rev-vdW-DF2 gives the dissociation of adsorbed SiH₃Cl into adsorbed SiH₂Cl and H on CO-precovered Co/Si-terminated CoSi(100) (3.4 CO/nm²) (slab area 1.17 × 10⁻¹⁴ cm² per cell) (remark: this method missed its lab check on clean surfaces' barriers; the clean surface's value is doubtful) a transition-state destabilisation relative to the clean surface, both energies referenced to the gas (positive = less stable) of -0.13 eV.

rev-vdW-DF2 gives the reaction Ir(hfac)(CO)2* → Ir(CF3C(O)CC(CF3)O)(CO)2* + H* on Ir(211) precovered with 2.2 Si per nm² (1.82 nm² cell, hfac: hexafluoroacetylacetonate) (remark: this method missed its lab check on clean surfaces' barriers; it binds differently on the clean surface) a transition-state destabilisation relative to the clean surface, both energies referenced to the gas (positive = less stable) of -0.07 eV.